Computed values

DFT-r2SCAN predicts that Cd4Sb4AsP3 (C2) has a calculated density of 5.15 g cm⁻³, an E_compound − E_competing phases of 61 meV per atom and an energy of cohesion of 2.36 eV per atom.
r²SCAN+U predicts that K3NiO4 (#42) has a net magnetic moment μ of 0.62 μB per atom.
isotropic Eliashberg theory in PBEsol gives BeNbTe (#63) an isotropic Eliashberg Tc of 9.4 K.
r²SCAN+rVV10 predicts that Lu2SbTe (R-3m) has a shear modulus G of 41 GPa and an E of 103 GPa.
PBE0 predicts that Ba3Si6O6(CN2)3N4 (#1) has a computed smallest direct band-gap energy Eg,dir of 6.55 eV and a calculated density of 3.35 g cm⁻³.
the bands' velocities (r²SCAN, with PBEsol's spin-orbit correction) predicts that Ta3Ru (#225) (spin-orbit: if heavy) has an unscreened free-carrier plasma energy (r2SCAN meta-GGA, any SOC correction included) of 5.41 eV.
B3LYP predicts that PbSc2O4 (#62) has a computed Eg of 4.01 eV.
DFT-r2SCAN gives NiPd3O8 (#166) a calculated density of 5.71 g cm⁻³, an E_compound − E_competing phases of 27 meV per atom and an energy of cohesion of 3.84 eV per atom.